Calculated properties

Calculations on the recoil ejection of OH from the surface of rearranged form of amorphous HfO2 with F, then modified (added HF: 3.3 per nm²) (kick along the outward normal to the group OH as a whole, which has 3 O-Hf bonds to the surface and whose O lies 3.07 Å below the highest atom, 1.19 nm² cell at 0 K, one trajectory after a recoil of 8.114 eV) with r2SCAN molecular dynamics (remark: a learned potential made the glass) yield a mag. moment on the OH (atomic spheres, 77.11 fs) of 0.63 μ_B and a mag. moment on the OH (atomic spheres, 98.53 fs) of 0.64 μ_B.